DFT results

gaseous WOBr2, name: dibromooxotungsten
functional: ωB97M-V without VV10//ωB97X-D3(BJ)
remark: a ground state's spin is unsure
molecular dipole moment: 0.82 D